DFT results

## amorphous InGaZnO4, Zn atom (with a share of the trapped electrons; neighbours O at 1.98 and 2.19 Å; H at 1.70 Å; nearest metal Ga at 2.51 Å; 1.42 Å from the defect) at an O vacancy with one H 2.1 Å away (charge -1; as H on metal; the missing O was bonded to 1 Ga and 2 Zn; the metals nearest to the vacant site are Zn at 1.4 Å, Ga at 1.6 Å, Zn at 2.8 Å, Zn at 3.4 Å and Zn at 3.6 Å)
r2SCAN ΔSCF results
remark: not checked against measurements; a learned potential made the glass; metals trap two of the electrons, and in HSE06 such forms are almost never as stable as charge +1; without the cell's charged background, about 0.2 eV higher per unit of positive charge
Zn 2p XPS binding energy shift vs. the mean over Zn atoms in the defect-free film: -0.07 eV

## a-In-Zn-O (cation ratio In:Zn = 1:2), Zn atom (neighbours O at 1.89, 1.90, 2.07 and 2.12 Å; nearest metal Zn at 2.89 Å; 2.42 Å from the defect) at interstitial H (charge +1; as a hydroxyl; nearest metals Zn at 2.4 Å, Zn at 2.5 Å, In at 2.7 Å, In at 2.7 Å and Zn at 3.0 Å)
r2SCAN ΔSCF results
remark: not checked against measurements; a learned potential made the glass; without the cell's charged background, about 0.2 eV higher per unit of positive charge
Zn 2p XPS binding energy shift vs. the mean over Zn atoms in the defect-free film: 0.49 eV